crystal; system; theory; remark; result
(100) LiF; ligand transfer F* + HCl → Cl* + HF, which hands Cl to a top Li atom (originally bonded to 5 F), surface unit cell of 1.18 nm²; HSE06-D3(BJ)//r2SCAN+rVV10; not checked against measurements; "binding energy of the reactant on the surface before reaction (negative if bound) -0.38 eV; ΔE (separated reactants → separated products) 0.10 eV; reaction energy from the separated reactants to the adsorbed products, before desorption -0.27 eV; energy change on desorption of the gaseous product 0.37 eV"
bare bixbyite In2O3(111); etch step CH3F(g) → CH3 (on 1 O) + F (on 2 In) (CH3F breaking its C-F bond), 1.78 nm² cell; rev-vdW-DF2//r2SCAN+rVV10; not checked against measurements; "initial-state adsorption energy Ead (negative for binding) -0.56 eV; product energy relative to the separated reactants -1.93 eV"
bare m-HfO2(001) surface; etch step PF3(g) → F (on 2 Hf) + PF2 (on 1 Hf and 1 O) (PF3 breaking its P-F bond), surface unit cell of 1.06 nm²; rev-vdW-DF2//r2SCAN+rVV10; "not checked against measurements; the surface is metastable, as it has a lower form"; "binding energy of the reactant on the surface before reaction (negative if bound) -0.65 eV; reaction energy relative to the separated reactants -2.78 eV"
H-Si(111) surface with each top Si atom singly terminated; etch step (*Si)3Si• + CH2F2(g) → (*Si)3SiF + CH2F(g) (the dangling bond taking F from CH2F2), 1.15 nm² supercell; HSE06-D3(BJ)//r2SCAN+rVV10 with a CCSD(T) cluster correction; not checked against measurements; "initial-state adsorption energy Ead (negative for binding) -0.15 eV; ΔE_rxn with reactants and products at infinite separation -0.60 eV; reaction energy from separated reactants to adsorbed products -0.75 eV; E_des of the gaseous product 0.14 eV"
silanol-terminated SiO2(101) in the α-cristobalite structure, αOH = 4.9 OH/nm² (single silanols only); "reaction O-HfI3* + H → O-HfI2* + HI (ligand's removal by a hydrogen atom; following O-H* + HfI4 → O-HfI3* + HI; the grafted Hf is bonded to one O and one OH of the surface), surface cell area 1.63 nm²"; HSE06-D3(BJ)//r2SCAN+rVV10; not checked against measurements; "pre-reaction adsorption energy, negative when bound 0.01 eV; energy of the separated products relative to the separated reactants 0.63 eV; reaction energy from separated reactants to adsorbed products, before desorption -0.21 eV; ΔE_des of the gaseous product 0.85 eV"
unpassivated InAs(110) surface; reaction SiMe3(NMe2) → SiMe3* + NMe2* (dissociative adsorption), surface cell area 1.57 nm²; RPBE//r2SCAN+rVV10; not checked against measurements; "pre-reaction adsorption energy, negative when bound 0.31 eV; reaction energy from separated reactants to product 1.00 eV"
Mo(110), with half a layer of O in threefold hollows (2×1); "etch step *Mo + *OH + HBr(g) → *Mo-Br + H2O(g) (HBr turning OH into H2O; once the site has reacted with 1 HBr), surface unit cell of 1.12 nm²"; r2SCAN+rVV10; not checked against measurements; "binding energy of the reactant on the surface before reaction (negative if bound) -0.37 eV; ΔE (separated reactants → separated products) -0.68 eV; most favorable ΔEr among the sites examined, with reactants and products both at infinite separation -0.82 eV"
otherwise H-covered Si(001)-2×1, with one C atom just under the site; reaction SiH2Cl2(g) → SiH2Cl* + Cl* (dissociative adsorption) at the two atoms of one dimer (bare Si and bare Si), 2.36 nm² cell; r2SCAN+rVV10; not checked against measurements; "pre-reaction adsorption energy, negative when bound -0.44 eV; reaction energy from separated reactants to product -2.50 eV"
clean GaN(0001)-(2×2) surface with Ga adatoms; "reaction N2H4(g) → N2H3* + H* (dissociative adsorption; N2H3 goes to the Ga rest atom and H to the Ga adatom) at an adatom and the nearest rest atom (bare Ga and bare Ga), surface cell area 1.05 nm²"; r2SCAN+rVV10; not checked against measurements; "pre-reaction adsorption energy, negative when bound -1.91 eV; reaction energy from separated reactants to product -1.39 eV"
strained Si0.75Ge0.25(001)-(2×1):H, lattice-matched in plane to Si (−1.0%), with the reaction site excluded from the H coverage; reaction Ge2H6(g) → GeH3* + GeH3* (dissociative adsorption) at the two atoms of one dimer (bare Si and bare Si), surface cell area 2.36 nm²; HSE06-D3(BJ)//r2SCAN+rVV10; "not checked against measurements; one random arrangement of the alloy"; "pre-reaction adsorption energy, negative when bound -0.72 eV; reaction energy from separated reactants to product -2.86 eV"
clean AlN(10-10); "reaction SiH4(g) → SiH3* + H* (dissociative adsorption; SiH3 goes to the Al atom and H to the N atom) at two top atoms that surface each other across a trough (bare Al and bare N), 1.23 nm² cell"; rev-vdW-DF2//r2SCAN+rVV10; not checked against measurements; "pre-reaction adsorption energy, negative when bound -0.48 eV; reaction energy from separated reactants to product -1.46 eV"
bare Cu(110); reaction SiMe3(NMe2) → SiMe3* + NMe2* (dissociative adsorption), 1.08 nm² cell; r2SCAN+rVV10; not checked against measurements; "pre-reaction adsorption energy, negative when bound -1.29 eV; reaction energy from separated reactants to product -1.12 eV"
clean germanium (001) surface with a 2×1 reconstruction; "reaction SiH3CH3(g) → SiH2CH3* + H* (dissociative adsorption; SiH2CH3 goes to the Ga atom and H to the Ge atom) at the two atoms of one dimer (bare Ge and bare Ga), surface cell area 2.56 nm²"; r2SCAN+rVV10; not checked against measurements; "pre-reaction adsorption energy, negative when bound -0.48 eV; reaction energy at the most stable site found, from separated reactants to product -1.05 eV"
F-terminated β-Ga2O3(010) (11.6 F/nm²); ligand transfer F* + Hacac → acac* + HF, which hands acac to a top Ga atom (originally bonded to 3 F and 2 O), surface unit cell of 1.37 nm²; rev-vdW-DF2//r2SCAN+rVV10; "not checked against measurements; the surface is metastable, as it has a lower form"; "binding energy of the reactant on the surface before reaction (negative if bound) -1.69 eV; ΔE (separated reactants → separated products) -0.63 eV; reaction energy from the separated reactants to the adsorbed products, before desorption -1.22 eV; energy change on desorption of the gaseous product 0.58 eV; reaction energy from the separated reactants to the separated products, in the surface's lowest form found -0.87 eV"
clean germanium (001) surface with a 2×1 reconstruction; "reaction Ge2H6(g) → GeH3* + GeH3* (dissociative adsorption; the two halves go to facing atoms of two dimer rows) at whichever two nearby dimer atoms give the lowest path (bare Ge and bare Ge), surface cell area 2.56 nm²"; RPBE//r2SCAN+rVV10; not checked against measurements; "pre-reaction adsorption energy, negative when bound 0.21 eV; reaction energy from separated reactants to product -0.60 eV; reaction energy at the most stable site found, from separated reactants to product -1.05 eV"
H:GaP(001)-2×2; "reaction Zn(CH3)2(g) + H* → ZnCH3* + CH4(g) (exchange with a surface group; the molecule's C atom bonds to the surface group's H atom, and the rest of the molecule stays on the surface) at a surface P atom, one hydrogen atom per dimer, 1.18 nm² surface cell"; r2SCAN+rVV10; not checked against measurements; "pre-reaction adsorption energy, negative when bound -0.53 eV; energy of the separated products relative to the separated reactants -1.17 eV; reaction energy from separated reactants to adsorbed products, before desorption -1.32 eV; ΔE_des of the gaseous product 0.15 eV"
clean aluminum (111) surface; reaction SiMe3(NMe2) → SiMe3* + NMe2* (dissociative adsorption), surface cell area 1.10 nm²; RPBE//r2SCAN+rVV10; not checked against measurements; "pre-reaction adsorption energy, negative when bound 0.43 eV; reaction energy from separated reactants to product 0.96 eV"
GaAs(110), with one OH on each top Ga and one H on each top As; reaction O-H* + MoO2Cl2 → O-MoO2Cl* + HCl (first ligand exchange), 1.35 nm² cell; HSE06-D3(BJ)//r2SCAN+rVV10; not checked against measurements; "pre-reaction adsorption energy, negative when bound -1.38 eV; energy of the separated products relative to the separated reactants -0.56 eV; energy change from the separated reactants to the separated products, at the energetically preferred site found -0.75 eV; reaction energy from separated reactants to adsorbed products, before desorption -0.78 eV; ΔE_des of the gaseous product 0.22 eV"
H/Si(001)-(2×1); "reaction GeH4(g) + H* → GeH3* + H2(g) (exchange with a surface group; the molecule's Ge atom gives one of its own H atoms to the leaving group, and takes the surface's) at a surface Ge atom next to Si, surface cell area 2.36 nm²"; r2SCAN+rVV10; not checked against measurements; "pre-reaction adsorption energy, negative when bound -0.19 eV; energy of the separated products relative to the separated reactants -0.42 eV; reaction energy from separated reactants to adsorbed products, before desorption -0.44 eV; ΔE_des of the gaseous product 0.02 eV"
H/Si(001)-(2×1), H-covered everywhere but the reaction site; "reaction B2H6(g) → BH3* + BH3(g) (dissociative adsorption; one BH3 stays on the Ga atom) at the two atoms of one dimer (bare Si and bare Ga), surface cell area 2.36 nm²"; rev-vdW-DF2//r2SCAN+rVV10; not checked against measurements; "pre-reaction adsorption energy, negative when bound -0.34 eV; energy of the separated products relative to the separated reactants 0.41 eV"
InP(100)-(2×2), ending in P dimers with one H each; etch step *PH + HI(g) → I (on 1 P) + *PH-H (HI splitting its H-I bond), surface unit cell of 1.39 nm²; RPBE//r2SCAN+rVV10; not checked against measurements; "binding energy of the reactant on the surface before reaction (negative if bound) -0.01 eV; reaction energy relative to the separated reactants 0.71 eV"
bare SrO-terminated tetragonal SrTiO3(001); "etch step *Sr + *OH + HCl(g) → *Sr-Cl + H2O(g) (HCl turning OH into H2O, with its Cl going to Sr; once the site has reacted with 1 HCl), surface unit cell of 1.21 nm²"; HSE06-D3(BJ)//r2SCAN+rVV10; not checked against measurements; "binding energy of the reactant on the surface before reaction (negative if bound) -0.72 eV; ΔE (separated reactants → separated products) -1.04 eV; reaction energy from the separated reactants to the adsorbed products, before desorption -2.08 eV; energy change on desorption of the gaseous product 1.04 eV"
clean germanium (001) surface with a 2×1 reconstruction; "reaction SiH2Cl2(g) → SiHCl2* + H* (dissociative adsorption; SiHCl2 goes to the Sn atom and H to the Ge atom) at neighbouring atoms of two dimers in one row (bare Ge and bare Sn), surface cell area 2.56 nm²"; r2SCAN+rVV10; not checked against measurements; "pre-reaction adsorption energy, negative when bound -0.38 eV; reaction energy from separated reactants to product -1.03 eV"
clean α-MoO3(010); ligand transfer O* + CF4 → O-CF3* + F*, which hands F to a top Mo atom (originally bonded to 6 O), surface unit cell of 1.29 nm²; ωB97M-V//r2SCAN+rVV10; "not checked against measurements; the slab may be too thin"; "binding energy of the reactant on the surface before reaction (negative if bound) -0.21 eV; reaction energy relative to the separated reactants 0.58 eV"
β-Si3N4(0001) slab capped with 6.0 OH/nm² and 6.0 NH/nm²; etch step (*N)2(*NH)Si(OH) + HF(g) → (*N)(*NH)SiF(OH) + *NH (HF breaking the Si-N back bond (to *N)), 1.50 nm² supercell; r2SCAN+rVV10; "not checked against measurements; the surface is metastable, as it has a lower form"; "initial-state adsorption energy Ead (negative for binding) -0.55 eV; product energy relative to the separated reactants -0.15 eV; reaction energy from separated reactants to product at the most favorable site found -0.35 eV"
clean w-ZnO(10-10); reaction WF6 → WF5* + F* (dissociative adsorption), surface cell area 1.34 nm²; HSE06-D3(BJ)//r2SCAN+rVV10; not checked against measurements; "pre-reaction adsorption energy, negative when bound -2.06 eV; reaction energy from separated reactants to product -1.92 eV"
(110) CuCl; ligand transfer Cl* + Hacac → acac* + HCl, which hands acac to a top Cu atom (originally bonded to 3 Cl), surface unit cell of 1.60 nm²; ωB97M-V//r2SCAN+rVV10; "not checked against measurements; the whole slab distorted, so it may not be the real surface"; "binding energy of the reactant on the surface before reaction (negative if bound) -0.93 eV; reaction energy from the separated reactants to the adsorbed products, before desorption 1.18 eV; reaction energy from the separated reactants to the separated products, in the surface's lowest form found 0.73 eV"
fluorinated α-Al2O3 (0001) surface with an F coverage of 15.3 nm⁻²; ligand transfer F* + SiHCl(CH3)2 → Cl* + SiHF(CH3)2, which hands Cl to a top Al atom (originally bonded to 3 O and 3 F), surface unit cell of 1.37 nm²; ωB97M-V//r2SCAN+rVV10; not checked against measurements; "binding energy of the reactant on the surface before reaction (negative if bound) -0.31 eV; reaction energy from the separated reactants to the separated products, in the surface's lowest form found 0.69 eV"